DFT results

When a surface Hf atom (bonded to 5 O and N, and to O of the adsorbate; 1.2 Å below the adsorbate-free surface's top heavy atom) beside intact adsorbed iPrOH on aminated m-HfO₂(001) with 3.8 bridging NH₂/nm² and 3.8 bridging OH/nm² (0.95 nm⁻² coverage) is calculated with PBEsol ΔSCF on r2SCAN+rVV10 geometries (remark: its lab check passed, but had no case like this; the surface is metastable, as it has a lower form; its calibration, in a metal, may not carry over; less sure for a transition metal in a compound), the binding energy E_b of the hafnium 4f7/2 level with respect to the vacuum level of the surface without adsorbates (calibrated to one measured line) is 20.27 eV.